Simulation summary

| Compound | Symmetry | Case | Method | Remark | Lowest optical phonon at the zone centre (negative if imaginary) [cm⁻¹] |
|---|---|---|---|---|---|
| TiNbAu | P4/nmm, tetragonal | - | SevenNet-l3i5 (machine-learned potential) | - | 63.32 |
| AgLaO2 | R-3m | - | WC | - | 86.15 |
| BaSrBiF | P4/nmm | on the lattice of BaCaBiF | PBEsol+D3 | - | 50.33 |
| BiSb3STe5 | Pm, monoclinic | uniaxial strain ∥ [001]: -1.2% | rVV10 | doubtful: differences from other cells or methods may come from unequal k-meshes, smearings or other settings | 33.41 |
| CaAl2Sb2 | R-3m | - | PET-OMAD-S (machine-learned potential) | - | 69.25 |
| NaHf2N3 | P-3m1, trigonal | +0.5% (0001) biaxial strain | r²SCAN | - | 67.81 |
| CaHg2Cd2S5 | Imm2, orthorhombic | - | PBEsol | - | 20.91 |
| Sc3Co2Ga | P4/mmm, tetragonal | uniaxial strain ∥ [001]: -3.6% | PET-OMat-S (machine-learned potential) | - | 95.46 |